Relaxed structures from a DFT study of Ti on In's site at the P core of the 30° Shockley partial in InP (F-43m)

They can include metastable forms and reference structures, such as a clean host or a free molecule. Learned potentials proposed many of the starting structures, and made any amorphous part.

The defect in the dipole's cell (In287P288Ti, charge -1, net moment 2 μB), relaxed in r2SCAN:
576
Lattice="22.3452 -20.4671 0.9988 21.172 20.4671 -0.9253 0 0 16.707" pbc="T T T"
P 13.005 9.791 -0.406
In 27.553 7.224 -0.254
P 27.517 9.776 -0.253
In 15.435 10.631 -0.274
In 29.906 10.685 -0.338
P 17.895 6.388 -0.227
P 25.145 6.374 -0.195
In 20.314 7.227 -0.191
P 20.284 9.782 -0.205
In 22.699 10.628 -0.201
P 15.467 13.193 -0.248
P 22.697 13.184 -0.16
In 17.892 14.043 -0.17
In 25.108 14.03 -0.195
In 25.219 3.82 -0.135
P 17.966 16.6 -0.076
P 25.135 16.587 -0.112
In 20.392 17.468 -0.054
In 15.857 0.44 0.033
In 22.939 0.413 0.023
P 13.524 -0.48 0.139
In 27.997 -2.978 0.235
In 13.515 -3.043 0.293
P 30.529 -7.227 0.392
P 32.976 -3.74 0.369
Ti 11.167 -6.561 0.496
In 32.949 -6.319 0.484
P 11.239 -4.138 0.49
P 8.797 -7.255 0.636
In 6.36 -3.017 0.741
In 35.418 -2.925 0.85
P 6.397 -0.448 0.875
In 4.067 0.466 0.996
P 42.965 -0.44 1.102
In 40.571 0.425 1.168
P 4.41 3.003 1.248
P 35.62 -0.394 1.28
In 6.863 3.829 1.308
P 6.923 6.388 1.422
In 35.925 3.892 1.518
P 9.98 -0.65 1.632
P 35.967 6.441 1.556
In 9.36 7.206 1.617
P 11.891 2.92 1.719
P 33.521 3.128 1.689
In 31.147 7.301 1.702
P 31.13 9.837 1.728
In 11.795 10.674 1.665
In 14.301 3.824 1.843
P 14.244 6.383 1.763
P 28.764 6.387 1.828
P 16.653 9.786 1.825
In 26.312 10.627 1.839
In 28.827 3.83 1.889
P 21.524 6.376 1.904
In 16.669 7.228 1.851
In 23.937 7.223 1.894
P 23.902 9.778 1.885
In 19.075 10.632 1.882
P 19.091 13.191 1.922
P 26.295 13.181 1.886
In 21.508 14.043 1.938
P 31.264 -0.452 1.979
P 19.183 2.975 1.953
P 26.428 2.97 1.957
In 21.596 3.821 1.968
P 21.568 16.602 2.031
In 23.983 17.464 2.001
P 24.175 -0.442 2.109
In 12.243 0.404 2.141
In 19.344 0.424 2.133
In 26.576 0.416 2.071
P 16.947 -0.428 2.183
P 19.531 -17.482 2.298
In 21.937 -16.619 2.251
P 22.006 -14.061 2.336
In 24.421 -13.211 2.342
In 21.99 -6.393 2.339
P 21.928 -3.837 2.262
In 17.091 -2.986 2.297
In 24.34 -2.993 2.27
In 33.509 0.663 2.333
In 17.196 -13.187 2.397
P 24.445 -10.651 2.372
P 17.197 -10.635 2.424
In 19.603 -9.792 2.375
In 26.865 -9.807 2.417
P 19.581 -7.237 2.356
P 26.856 -7.248 2.385
In 14.71 -6.413 2.441
P 14.705 -3.848 2.404
P 29.233 -3.838 2.356
In 9.983 -3.136 2.449
In 31.653 -2.949 2.394
In 29.278 -6.395 2.46
P 31.727 -10.684 2.562
In 12.371 -9.777 2.567
P 12.312 -7.24 2.556
P 34.163 -7.217 2.6
In 7.532 -6.455 2.691
In 36.599 -6.398 2.828
P 7.566 -3.894 2.778
In 7.837 0.42 2.801
P 36.66 -3.839 2.92
In 39.107 -3.007 3.019
P 2.977 -0.441 3.102
P 39.372 -0.458 3.238
In 0.59 0.434 3.163
In 36.981 0.377 3.35
P 8.137 2.926 3.38
P 37.098 2.96 3.57
In 10.593 3.724 3.746
P 10.585 6.311 3.728
In 34.772 7.275 3.662
In 32.38 3.991 3.806
P 32.343 6.516 3.795
In 13.001 7.214 3.834
P 13.006 9.788 3.773
In 29.931 10.668 3.825
In 27.559 7.241 3.917
P 27.527 9.795 3.919
In 15.431 10.638 3.903
P 15.455 13.201 3.93
P 15.525 2.969 3.969
P 30.036 2.969 3.964
In 17.952 3.816 4.026
In 25.218 3.824 4.038
P 17.887 6.374 3.951
P 25.153 6.38 3.979
In 20.308 7.222 3.987
P 20.286 9.78 3.971
In 22.702 10.633 3.977
P 22.711 13.192 4.018
In 17.881 14.042 4.012
In 25.123 14.05 3.984
In 30.123 0.391 4.107
P 22.815 2.97 4.064
P 17.945 16.6 4.114
P 25.194 16.614 4.063
In 20.367 17.464 4.128
P 27.732 -0.451 4.198
P 20.581 -0.438 4.207
In 15.657 0.421 4.234
In 22.974 0.418 4.188
P 23.133 -17.474 4.338
In 25.553 -16.613 4.343
In 20.716 -2.992 4.346
In 18.317 -16.626 4.396
P 25.63 -14.055 4.435
In 20.794 -13.208 4.43
P 23.207 -7.243 4.435
In 18.367 -6.396 4.446
P 18.317 -3.841 4.378
P 25.564 -3.846 4.378
In 27.983 -2.993 4.419
P 13.222 -0.44 4.367
P 18.388 -14.064 4.472
In 28.055 -13.21 4.502
P 20.811 -10.648 4.461
P 28.092 -10.647 4.517
In 15.993 -9.795 4.524
In 23.224 -9.801 4.457
P 15.968 -7.244 4.509
In 25.625 -6.402 4.462
P 32.991 -3.728 4.543
In 13.469 -2.998 4.469
P 13.597 -10.653 4.616
In 30.519 -9.795 4.63
P 30.533 -7.222 4.568
In 11.13 -6.374 4.651
In 32.953 -6.311 4.659
P 11.055 -3.774 4.686
P 8.732 -7.25 4.792
In 6.445 -3.006 4.9
In 35.458 -2.968 5.021
P 6.743 -0.441 4.996
In 4.3 0.424 5.136
In 33.595 0.655 5.131
P 42.884 -0.443 5.292
In 40.495 0.429 5.372
P 4.448 2.981 5.413
P 35.842 -0.47 5.483
In 6.887 3.814 5.464
P 6.934 6.379 5.585
In 35.952 3.898 5.677
P 35.976 6.445 5.739
In 9.365 7.206 5.786
In 11.795 10.676 5.84
P 11.841 2.885 5.925
P 33.565 3.105 5.863
P 14.229 6.36 5.945
In 31.141 7.303 5.901
P 31.127 9.844 5.912
In 14.272 3.793 6.032
In 28.815 3.835 6.031
P 28.757 6.393 6.001
In 16.657 7.216 6.026
P 16.649 9.778 5.998
In 26.315 10.622 6.016
P 19.19 2.974 6.127
P 26.418 2.971 6.131
In 21.602 3.82 6.144
P 21.527 6.376 6.079
In 23.94 7.222 6.067
P 23.904 9.777 6.061
In 19.072 10.626 6.057
P 19.093 13.185 6.094
P 26.3 13.176 6.063
In 21.509 14.044 6.111
P 31.471 -0.381 6.182
P 21.576 16.603 6.195
In 23.988 17.476 6.158
P 16.967 -0.439 6.28
P 24.148 -0.446 6.302
In 19.36 0.423 6.268
In 26.538 0.417 6.272
In 21.923 -16.615 6.43
P 21.924 -3.839 6.449
P 19.513 -17.48 6.475
P 22 -14.057 6.513
In 24.414 -13.2 6.52
P 24.446 -10.642 6.548
P 19.579 -7.236 6.54
In 21.989 -6.395 6.52
P 14.707 -3.86 6.534
P 29.26 -3.815 6.53
In 17.096 -2.994 6.453
In 24.336 -2.996 6.452
In 17.205 -13.186 6.574
P 17.201 -10.634 6.608
In 19.607 -9.792 6.556
In 26.868 -9.797 6.597
P 26.866 -7.236 6.561
In 14.752 -6.417 6.6
In 29.29 -6.377 6.636
In 31.682 -2.904 6.569
In 12.1 0.394 6.56
P 31.729 -10.685 6.736
In 12.376 -9.822 6.7
P 12.355 -7.276 6.702
P 34.161 -7.217 6.777
In 7.534 -6.455 6.9
In 9.931 -3.11 6.909
In 36.595 -6.4 7.019
P 7.529 -3.906 6.998
P 36.647 -3.843 7.128
In 39.087 -2.992 7.208
P 3.009 -0.427 7.19
In 7.686 0.442 7.23
In 0.614 0.436 7.279
P 39.312 -0.441 7.462
In 36.92 0.455 7.605
P 8.092 2.964 7.582
P 9.934 -0.634 7.742
P 37.099 3.009 7.761
In 34.762 7.283 7.841
In 10.562 3.742 7.942
P 10.575 6.323 7.907
P 13.005 9.791 7.948
In 32.366 3.907 7.954
P 32.352 6.459 7.962
In 12.996 7.217 8.01
In 29.914 10.646 8.015
P 15.554 2.974 8.142
P 29.999 3.002 8.13
P 17.895 6.387 8.126
In 27.552 7.222 8.099
P 20.286 9.783 8.148
P 27.515 9.777 8.099
In 15.435 10.632 8.079
P 15.466 13.193 8.106
In 30.178 0.456 8.211
P 22.812 2.967 8.244
In 17.967 3.834 8.197
In 25.219 3.82 8.219
P 25.144 6.374 8.159
In 20.315 7.227 8.162
In 22.701 10.629 8.153
P 22.7 13.185 8.194
In 17.891 14.043 8.184
In 25.11 14.034 8.16
P 25.132 16.591 8.242
P 27.785 -0.434 8.344
P 17.966 16.601 8.278
In 20.391 17.47 8.3
P 20.534 -0.433 8.393
In 15.856 0.437 8.387
In 22.938 0.413 8.377
P 23.14 -17.474 8.503
In 25.563 -16.616 8.5
In 20.698 -2.986 8.524
P 13.52 -0.483 8.492
In 18.329 -16.617 8.582
P 25.632 -14.057 8.6
In 20.798 -13.204 8.61
P 20.818 -10.646 8.639
In 23.23 -9.798 8.636
P 23.215 -7.24 8.611
In 18.36 -6.392 8.627
In 25.633 -6.394 8.637
P 18.293 -3.834 8.559
P 25.577 -3.838 8.552
In 13.547 -3.043 8.648
In 27.997 -2.978 8.588
P 18.392 -14.058 8.653
In 28.061 -13.222 8.669
P 28.092 -10.656 8.692
In 15.983 -9.794 8.704
P 15.954 -7.238 8.697
P 30.529 -7.227 8.745
P 32.976 -3.74 8.722
P 13.574 -10.63 8.799
In 30.517 -9.801 8.805
In 11.178 -6.571 8.841
In 32.949 -6.319 8.837
P 11.224 -4.053 8.848
P 8.735 -7.281 8.977
In 6.353 -3.01 9.093
In 35.417 -2.925 9.204
P 6.398 -0.444 9.228
In 4.065 0.466 9.349
P 42.965 -0.439 9.455
In 40.57 0.426 9.522
P 35.621 -0.394 9.634
P 4.409 3.003 9.601
In 6.862 3.831 9.662
P 6.923 6.389 9.776
In 35.926 3.889 9.873
P 35.969 6.438 9.913
P 9.977 -0.644 9.987
P 33.521 3.128 10.044
In 9.36 7.206 9.971
In 11.795 10.674 10.018
P 11.892 2.919 10.072
P 14.244 6.383 10.117
In 31.149 7.293 10.059
P 31.131 9.837 10.089
In 14.301 3.824 10.197
In 28.828 3.83 10.243
P 28.764 6.389 10.183
In 16.669 7.228 10.205
In 23.939 7.224 10.248
P 16.654 9.786 10.178
P 23.906 9.78 10.239
In 19.075 10.633 10.235
In 26.318 10.628 10.198
P 26.309 13.184 10.233
P 31.264 -0.452 10.333
P 19.183 2.975 10.306
P 26.428 2.97 10.311
In 21.596 3.822 10.322
P 21.525 6.377 10.258
P 19.093 13.191 10.275
In 21.509 14.044 10.292
In 26.576 0.417 10.424
P 21.568 16.603 10.384
In 23.982 17.466 10.357
P 16.944 -0.429 10.538
P 24.176 -0.441 10.462
In 12.244 0.404 10.498
In 19.343 0.424 10.487
In 21.937 -16.618 10.605
P 21.929 -3.837 10.616
In 24.341 -2.992 10.623
P 19.53 -17.482 10.652
P 22.006 -14.06 10.69
In 24.421 -13.211 10.696
P 24.445 -10.651 10.726
In 19.608 -9.793 10.729
P 19.585 -7.237 10.711
P 26.856 -7.248 10.738
In 21.994 -6.393 10.692
P 29.233 -3.838 10.71
In 17.097 -2.985 10.654
In 31.653 -2.949 10.747
In 33.509 0.663 10.687
In 17.198 -13.191 10.751
P 17.202 -10.638 10.78
In 26.865 -9.807 10.771
In 14.75 -6.41 10.802
In 29.278 -6.395 10.814
P 14.706 -3.85 10.764
In 9.969 -3.111 10.84
P 31.727 -10.684 10.915
In 12.379 -9.817 10.923
P 12.356 -7.27 10.962
P 34.163 -7.217 10.954
In 7.543 -6.44 11.084
P 7.561 -3.886 11.132
In 36.598 -6.397 11.182
In 7.832 0.423 11.16
P 36.659 -3.839 11.274
In 39.107 -3.007 11.373
P 2.977 -0.439 11.457
In 0.589 0.435 11.517
P 39.372 -0.458 11.592
In 36.981 0.377 11.704
P 8.137 2.928 11.733
P 37.099 2.96 11.926
In 34.773 7.276 12.02
In 10.594 3.723 12.1
P 10.585 6.31 12.081
P 13.006 9.788 12.126
In 32.381 3.991 12.161
P 32.344 6.517 12.152
In 13.001 7.214 12.187
In 29.934 10.668 12.198
P 15.526 2.97 12.322
P 30.036 2.969 12.318
P 17.888 6.374 12.305
P 25.154 6.381 12.333
In 20.308 7.222 12.341
In 27.56 7.242 12.274
P 20.287 9.781 12.324
P 27.528 9.796 12.276
In 15.431 10.638 12.256
In 22.703 10.633 12.331
P 15.455 13.201 12.283
In 25.132 14.05 12.337
P 22.816 2.971 12.417
In 17.952 3.816 12.38
In 25.219 3.825 12.392
P 22.717 13.193 12.369
In 17.881 14.042 12.365
P 25.194 16.613 12.416
In 22.975 0.419 12.542
In 30.123 0.391 12.46
P 17.945 16.6 12.468
In 20.367 17.464 12.482
P 27.732 -0.451 12.551
P 20.582 -0.437 12.56
In 15.657 0.422 12.591
P 23.132 -17.473 12.691
In 25.553 -16.613 12.697
P 18.318 -3.84 12.734
P 25.564 -3.846 12.731
In 20.717 -2.99 12.7
P 13.221 -0.439 12.723
In 18.317 -16.626 12.75
P 18.388 -14.064 12.828
P 25.629 -14.055 12.789
In 20.794 -13.208 12.784
P 20.811 -10.648 12.817
In 23.224 -9.8 12.811
P 23.208 -7.243 12.789
In 18.375 -6.395 12.803
In 25.626 -6.402 12.816
In 13.472 -2.996 12.838
In 27.983 -2.993 12.773
In 28.054 -13.21 12.856
P 28.091 -10.647 12.871
In 15.996 -9.796 12.878
P 15.978 -7.246 12.872
P 30.533 -7.222 12.922
P 32.991 -3.728 12.896
P 13.6 -10.653 12.981
In 30.519 -9.795 12.983
In 32.953 -6.311 13.013
P 11.058 -3.775 13.044
In 11.141 -6.377 13.054
P 8.739 -7.25 13.16
In 6.445 -3.007 13.268
In 35.458 -2.968 13.374
P 6.739 -0.442 13.352
In 4.298 0.424 13.492
In 33.595 0.656 13.485
P 42.884 -0.443 13.646
In 40.495 0.429 13.726
P 35.842 -0.47 13.837
P 4.447 2.981 13.767
In 6.887 3.813 13.82
P 6.934 6.378 13.939
In 35.952 3.9 14.032
P 35.976 6.446 14.097
In 9.365 7.206 14.14
P 33.565 3.105 14.217
In 11.795 10.676 14.193
P 11.84 2.885 14.279
P 14.229 6.36 14.298
In 31.143 7.316 14.258
P 31.133 9.85 14.276
In 14.271 3.793 14.385
In 28.816 3.837 14.385
P 21.527 6.376 14.433
P 28.761 6.394 14.355
In 16.657 7.216 14.38
In 23.94 7.222 14.422
P 16.649 9.778 14.351
P 23.903 9.776 14.415
In 19.072 10.626 14.41
In 26.314 10.623 14.375
P 19.094 13.185 14.446
P 26.301 13.176 14.415
P 31.471 -0.381 14.535
P 19.191 2.975 14.48
P 26.419 2.971 14.484
In 21.602 3.821 14.497
In 21.511 14.043 14.462
P 21.576 16.602 14.548
In 23.99 17.473 14.515
P 16.969 -0.437 14.634
In 19.361 0.424 14.621
In 26.539 0.418 14.625
P 24.149 -0.445 14.655
P 19.513 -17.479 14.83
In 21.923 -16.615 14.784
P 21.925 -3.839 14.803
In 17.092 -2.993 14.81
In 24.336 -2.995 14.805
P 22 -14.057 14.867
In 17.203 -13.183 14.929
In 24.414 -13.2 14.874
P 24.446 -10.642 14.902
In 19.604 -9.79 14.911
P 19.58 -7.235 14.898
P 26.866 -7.236 14.915
In 14.723 -6.424 14.949
In 21.989 -6.394 14.875
P 14.709 -3.858 14.893
P 29.26 -3.815 14.883
In 31.682 -2.904 14.923
In 12.1 0.395 14.92
P 17.199 -10.631 14.967
In 26.868 -9.797 14.951
In 29.29 -6.377 14.99
P 31.729 -10.685 15.089
In 12.375 -9.768 15.053
P 12.331 -7.236 15.119
P 34.161 -7.217 15.13
In 7.547 -6.469 15.297
In 9.946 -3.13 15.295
In 36.595 -6.401 15.372
P 7.533 -3.912 15.354
P 36.647 -3.844 15.482
P 3.008 -0.429 15.545
In 39.087 -2.993 15.562
In 0.613 0.435 15.633
In 7.689 0.436 15.586
P 39.312 -0.441 15.816
P 8.093 2.961 15.936
In 36.92 0.456 15.959
P 9.935 -0.641 16.097
P 37.1 3.01 16.115
In 34.757 7.3 16.194
In 10.562 3.742 16.296
In 32.365 3.911 16.308
P 10.575 6.323 16.261
P 32.352 6.46 16.316
In 12.996 7.217 16.364
P 15.555 2.976 16.495
P 30 3.002 16.483
In 30.179 0.456 16.565
P 22.812 2.967 16.598
In 17.967 3.836 16.551
P 20.535 -0.433 16.746
P 27.785 -0.434 16.697
P 23.14 -17.475 16.856
In 18.329 -16.615 16.936
In 25.563 -16.616 16.854
P 18.294 -3.833 16.913
P 25.577 -3.838 16.906
In 20.697 -2.987 16.877
P 18.392 -14.056 17.007
P 25.633 -14.058 16.954
In 20.797 -13.203 16.964
In 28.061 -13.223 17.023
P 28.092 -10.657 17.045
P 20.817 -10.645 16.994
In 23.229 -9.798 16.99
P 15.947 -7.23 17.049
P 23.215 -7.24 16.966
In 18.348 -6.392 16.981
In 25.632 -6.394 16.991
In 15.97 -9.783 17.058
P 13.564 -10.62 17.151
In 30.517 -9.801 17.158
